DFT results

the reaction CCC(C)O* → CCO* + C2* on Ru(10-11) | RPBE//rev-vdW-DF2 | forward barrier E$_{a}$,fwd, referenced to the adsorbed reactant 0.64 eV
ligand loss from Mo(N(CH$_{3}$)$_{2}$)2* to give Mo(N(CH$_{3}$)$_{2}$)* and N(CH$_{3}$)$_{2}$* on Mo(110) | r2SCAN+rVV10//rev-vdW-DF2 (remark: the same calculation in rev-vdW-DF2 missed its lab check) | forward barrier E$_{a}$,fwd, referenced to the adsorbed reactant 1.00 eV
elementary step SiH(CH$_{3}$)$_{3}$* + * → SiH(CH$_{3}$)$_{2}$* + CH$_{3}$* on Ir(111) | RPBE//rev-vdW-DF2 (remark: it probably has a faster way to split; the reactant is unbound in this method, so this means little) | forward barrier E$_{a}$,fwd, referenced to the adsorbed reactant 1.37 eV
dissociation of adsorbed CH$_{2}$CHCH$_{2}$ into adsorbed CH$_{2}$CHCH and H on Rh(111) | r2SCAN+rVV10//rev-vdW-DF2 (remark: the same calculation in rev-vdW-DF2 missed its lab check; the slab's lower magnetic state isn't used) | forward barrier E$_{a}$,fwd, referenced to the adsorbed reactant 0.50 eV
reaction Mo(N(CH3)2)4* → Mo(CH3NCH2)(N(CH3)2)3* + H* on Si-terminated tetragonal MoSi2(112) | r2SCAN+rVV10//rev-vdW-DF2 (remark: the same calculation in rev-vdW-DF2 missed its lab check) | forward barrier E$_{a}$,fwd, referenced to the adsorbed reactant 1.25 eV | E$_{TS}$ relative to the gas-phase reactant -0.64 eV
the reaction TiF* → Ti* + F* on Si-terminated C54-TiSi2(111) | optB88-vdW//rev-vdW-DF2 (remark: the same calculation in rev-vdW-DF2 missed its lab check) | forward barrier E$_{a}$,fwd, referenced to the adsorbed reactant 1.03 eV